With DFT (PBEsol), we obtain for CdCo<sub>3</sub>N (Pm-3m, no. 221) (without spin polarization) (remark: doubtful) a density of states within about 0.4 eV of the Fermi level of 1.343 states/eV per atom. Calculations on AlBSb<sub>2</sub> (P-6m2, no. 187) with r²SCAN+D3(BJ) yield a density of states within about 0.4 eV of the Fermi level of 0.403 states/eV per atom. Calculations on Hf<sub>2</sub>W<sub>3</sub>Si<sub>10</sub> (C2/m, no. 12) with revTPSS yield a density of states within about 0.4 eV of the Fermi level of 0.268 states/eV per atom. With DFT (PBE), we obtain for Mo<sub>2</sub>WTaAs<sub>4</sub> (Pmm2, no. 25) (at the lattice parameters of TaWMo<sub>2</sub>P<sub>4</sub>) a density of states within about 0.4 eV of the Fermi level of 0.445 states/eV per atom. With revTPSS, we obtain for Al<sub>3</sub>B<sub>3</sub>N<sub>4</sub>As<sub>2</sub> (P3m1, no. 156) a density of states within about 0.4 eV of the Fermi level of 0.127 states/eV per atom. Calculations on Cr<sub>2</sub>ZnTe<sub>4</sub> (Fd-3m, no. 227) with DFT (PBE) yield a density of states within about 0.4 eV of the Fermi level of 0.218 states/eV per atom, a spin polarisation near the Fermi level of 62.42 % and a largest spin moment on one atom of 3.021 μB. With DFT (PBEsol), we obtain for cementite-type Pd<sub>3</sub>P a density of states within about 0.4 eV of the Fermi level of 0.384 states/eV per atom. Calculations on Co<sub>2</sub>VTiSi<sub>2</sub> (P2<sub>1</sub>/m, no. 11) with DFT (PBE) (remark: doubtful: the average over energy may be far from the value at the Fermi level itself, and can even change the other way) yield a density of states within about 0.4 eV of the Fermi level of 0.725 states/eV per atom.